{"compound": "AgZnGa", "system": "film, in (11-20) orientation,, thickness ~9 Å, Cu replacing the outermost Ag atoms", "method": "DFT-HSE06", "calculated energy band gap [eV]": 0.00}
{"compound": "stannite-type Cu2CdSiTe4", "system": "point defect Hg_Cd, substituted fraction x = 1/4", "method": "DFT-HSE06", "calculated largest energy gap near the Fermi level [eV]": 1.007, "calculated HOMO-LUMO gap [eV]": 1.007}
{"compound": "orthorhombic WVO4", "space_group": "No. 60", "method": "WC", "remark": "not the ground state", "near-Fermi-level density of states (DOS, window half-width ≈ 0.4 eV) [states/eV per atom]": 0.526, "degree of spin polarisation around E_F [%]": 11.32, "maximum local spin moment [μB]": 1.756}
{"compound": "tetragonal PtGaAl4", "space_group": "No. 141", "method": "r2SCAN+SOC", "volume per atom [Å³ per atom]": 17.5}
{"compound": "rhombohedral NbWTi2C4", "space_group": "No. 166", "method": "mTASK", "near-Fermi-level density of states (DOS, window half-width ≈ 0.4 eV) [states/eV per atom]": 0.303}
{"compound": "Ag3Te", "space_group": "Pm-3m", "system": "Au substituting for Ag, 1 in 24", "method": "DFT-HSE06", "substitution energy [eV]": 0.22}
{"compound": "(11-20) rhombohedral ordered In0.2Ga0.8As0.6Sb0.4 surface", "space_group": "No. 160", "system": "4.2 Å thick film", "method": "DFT-PBEsol", "electron affinity [eV]": 3.81}
{"compound": "rhombohedral Al3C", "space_group": "No. 166", "system": "point defect Ga_Al (12-fold site), substituted fraction x = 1/21", "method": "DFT-HSE06", "remark": "doubtful: it includes the strain energy of another functional's geometry", "substitution energy [eV]": -0.14}
{"compound": "HfRh4Zn2Al", "space_group": "P4/mmm", "system": "Ag substituting for Rh, 1 in 16", "method": "DFT-PBEsol", "near-Fermi-level density of states (DOS, window half-width ≈ 0.4 eV) [states/eV per atom]": 0.213}
{"compound": "monoclinic Mg12S10TeSe", "space_group": "No. 5", "method": "DFT (LDA)", "remark": "doubtful", "harmonic mean of the directional hole effective masses [m0]": 0.770}
{"compound": "NbW4Mo", "space_group": "C2/m", "system": "(100) surface, 3.9 Å film", "method": "SG4", "near-Fermi-level density of states (DOS, window half-width ≈ 0.2 eV) [states/eV per atom]": 0.993}
{"compound": "hexagonal WO3", "space_group": "No. 193", "system": "point defect F_O (next to 1 W), substituted fraction x = 1/18", "method": "optB86b-vdW", "remark": "doubtful: it includes the strain energy of another functional's geometry", "substitution energy [eV]": -0.78}
{"compound": "CaNi2P4", "space_group": "Fddd", "method": "DFT-r2SCAN", "unit-cell parameter a [Å]": 5.133, "b-axis length [Å]": 9.252, "lattice parameter c [Å]": 19.02, "ρ_calc [g/cm³]": 4.138, "mean nearest-neighbor separation [Å]": 2.312, "shortest interatomic distance [Å]": 2.188}
{"compound": "monoclinic ordered Sn0.6Si0.4", "space_group": "No. 8", "method": "BLYP", "near-Fermi-level density of states (DOS, window half-width ≈ 0.4 eV) [states/eV per atom]": 0.139}
{"compound": "NbCoAl", "space_group": "Amm2", "system": "neutral Nb vacancy (next to 7 Al, 5 Co and 4 Nb), 36-atom cell, from the pure elements", "method": "GAM", "remark": "doubtful: it includes the strain energy of another functional's geometry", "E_form [eV]": 5.34}
{"compound": "orthorhombic Ti3Rh2NiGaAl2", "space_group": "No. 38", "system": "neutral point defect N_i, pure-element reservoirs, 27-atom supercell", "method": "DFT-PBEsol", "E_form [eV]": -0.37}
{"compound": "La6Co2Pd", "system": "film, in (11-20) orientation,, ~14 Å slab cut parallel to {10-10} of the hexagonal parent structure, with Y occupying the outermost La sites", "method": "HSEsol", "workfunction [eV]": 2.82}
{"compound": "(11-20) hexagonal ZrAuCu surface", "space_group": "No. 187", "system": "13.4 Å thick film", "method": "DFT-PBEsol", "surface energy per unit area [J m-2]": 2.07}
{"compound": "L12 AuCu3", "space_group": "Pm-3m", "method": "r2SCAN+SOC", "near-Fermi-level density of states (DOS, window half-width ≈ 0.4 eV) [states/eV per atom]": 0.277}
{"compound": "orthorhombic Hf3Rh2CuGaAl2", "space_group": "No. 38", "method": "DFT-HSE06", "calculated energy band gap [eV]": 0.00}
{"compound": "Au4Al", "space_group": "I4/m", "system": "(110) surface, 10.2 Å film", "method": "DFT-r2SCAN", "mean nearest-neighbor separation [Å]": 2.616, "distance between the top and bottom atomic planes of the slab [Å]": 8.703, "shortest interatomic distance [Å]": 2.592}
{"compound": "Sr4Mg3Ag", "system": "(110) film, about 11 Å thick (on the ordered crystal's own axes)", "method": "AM05", "workfunction [eV]": 1.55}
{"compound": "RuB", "space_group": "Immm", "method": "DFT-HSE06", "remark": "doubtful: it includes the strain energy of another functional's geometry", "formation energy from the elements [eV/atom]": -0.44}
{"compound": "monoclinic Nb2NiSi2", "space_group": "No. 12", "method": "DFT-r2SCAN", "near-Fermi-level density of states (DOS, window half-width ≈ 0.4 eV) [states/eV per atom]": 0.316, "VRH shear modulus G [GPa]": 136.2, "VRH Young's modulus [GPa]": 337.5, "ν_H": 0.239, "aggregate compressional wave velocity V_P [km s⁻¹]": 7.495, "transverse wave speed c_T in a polycrystalline solid [km s⁻¹]": 4.391}
{"compound": "SrGa2S2Se2", "space_group": "Cccm", "system": "neutral Ga vacancy, 42-atom cell", "method": "DFT-r2SCAN", "total spin magnetic moment of the cell [μB]": 1, "maximum local spin moment [μB]": 0.308}
{"compound": "(11-20) rhombohedral YSc2N surface", "space_group": "No. 166", "system": "9.7 Å thick film", "method": "DFT-PBEsol", "surface energy per unit area [J m-2]": 1.39}
{"compound": "hexagonal ordered Al0.125Ga0.875B2", "space_group": "No. 191", "method": "DFT-HSE06", "calculated energy band gap [eV]": 0.00}
{"compound": "thortveitite-type Sc2Ge2O7", "system": "point defect Pd_Ge, substituted fraction x = 1/6", "method": "DFT (LDA)", "remark": "doubtful: it includes the strain energy of another functional's geometry", "substitution energy [eV]": 5.55}
{"compound": "CrPt5", "system": "film, in (010) orientation,, thickness: approx. 12 Å", "method": "DFT-PBEsol", "near-Fermi-level density of states (DOS, window half-width ≈ 0.2 eV) [states/eV per atom]": 1.288, "degree of spin polarisation around E_F [%]": 44.12, "maximum local spin moment [μB]": 2.424}
{"compound": "delafossite LaCuO2", "space_group": "No. 166", "system": "point defect As_Cu, substituted fraction x = 1/8", "method": "PBEsol+SOC", "remark": "doubtful: differences from other cells or methods may come from unequal k-meshes, smearings or other settings", "maximum local spin moment [μB]": 0.584}
{"compound": "monoclinic Y2Pd5PtSi", "space_group": "No. 8", "method": "DFT-r2SCAN", "formation energy from the elements [eV/atom]": -0.99}
{"compound": "CaIn2Ir4Ge4", "system": "(001) film, about 13 Å thick (on the ordered crystal's own axes), with Pb for the outermost Ge", "method": "DFT-HSE06", "calculated energy band gap [eV]": 0.00}